{"formula": "asymmetric CSL boundary of fcc Cu with an O interstitial, Σ75, 52.2°, (3 4̄ 0)/(2 1̄1 10)", "case": "site 13 of 96, sorted from most to least stable with an ML potential, 1.04 solute atoms nm⁻²", "xc": "RPBE", "remark": "not checked against measurements; may depend on the cell's size", "segregation energy vs. lowest-energy bulk site in Cu (E_seg < 0: bound) [eV]": -0.88}